With r2SCAN with HSE06 band edges, we obtain for a K-on-Hf substitution (K(Hf)) in HfZrO₄ (P-1, #2) (an ordered alloy, with the pure elements as reservoirs) (remark: not checked against measurements) a formation energy with the Fermi level at midgap of 9.25 eV and a thermodynamically stable charge state at EF = E_VBM + Eg/2 of -3 e.

With DFT-HSE06, we obtain for interstitial Au (Auᵢ) in Al₇BN₈ (Cm, #8) (an ordered alloy, with the pure elements as reservoirs) (remark: a lower state may be missing; not checked against measurements) a formation energy with the Fermi level at midgap of 4.74 eV, a thermodynamically stable charge state at EF = E_VBM + Eg/2 of 1 e, an E_form at the VBM (q = +1) of 2.22 eV, an E_form at the VBM (q = -1) of 9.63 eV, an E_form at the VBM (q = -2) of 14.09 eV and an E_form at the VBM (q = -3) of 18.62 eV.